DFT results

Formula  Symmetry  Method  Magnetic moment per atom [μB/atom]
N2 V1 W1  P4/mmm, tetragonal  DFT-PBE  0.20